the reaction Al(hfac)I* → Al(hfac)* + I* on Al/Cu-terminated θ-CuAl2(101) (hfac: hexafluoroacetylacetonate) was studied in rev-vdW-DF2, where its length of the breaking Al-I bond in the transition state equals 3.57 angstrom, its magnitude of the imaginary frequency at the transition state in the rigid-slab approximation equals 40 1/cm, its Bader charge on the adsorbate in the transition state (net) equals -1.21 e and its ZPE correction to the forward barrier equals -0.02 eV.